crystal	space group	theory	field gradient Vzz (Zn) [×10²¹ V/m²]	field gradient's asymmetry (Zn)	quadrupole coupling size (Zn) [MHz]	highest NQR line (Zn) [MHz]	field gradient Vzz (Al) [×10²¹ V/m²]	field gradient's asymmetry (Al)
tetragonal Al1 Ir1 Pt1 Zn1	P4mm, #99	r2SCAN	0.74	0.00	2.19	0.658	0.22	0.00